{"compound": "ordered CdSe0.5S0.25Te0.25", "space_group": "Amm2", "method": "PBE", "density [g/cm³]": 5.242, "mean distance to the nearest neighbour [Å]": 2.651, "lattice constant a [Å]": 4.413, "lattice constant b [Å]": 8.833, "lattice constant c [Å]": 12.47, "mean distance from S to its 4 nearest neighbours [Å]": 2.623}
{"compound": "Ga2AlInP4", "space_group": "Pm", "method": "PBEsol", "density [g/cm³]": 3.921, "mean distance to the nearest neighbour [Å]": 2.379, "lattice constant a [Å]": 7.862, "lattice constant b [Å]": 3.927, "lattice constant c [Å]": 11.12, "β of the conventional cell [°]": 90.08}